Q: What does B3PW91 give for ordered AlSb0.5As0.5 [P-4m2] (remark: doubtful: it includes the strain energy of another functional's geometry)?
A: The mixing enthalpy with respect to F-43m AlSb and F-43m AlAs is 39.38 meV/atom.